- α-cristobalite SiO2(101) with 4.9 single silanols per nm², band of the umbrella of CH3 bonded to Al (2 modes per cell) at the reacting site after the step Hf-O-H* + AlMe3 → Hf-O-AlMe2* + CH4 (earlier: HfCl4 binds at O-H and loses Cl as HCl, then H2O replaces the grafted group's Cl with OH, releasing HCl (three times)), 1.6 nm² cell: rev-vdW-DF2 (remark: such values missed their lab check in r2SCAN+rVV10; the product may have lower forms) harmonic wavenumber (intensity-weighted mean) 1166 cm-1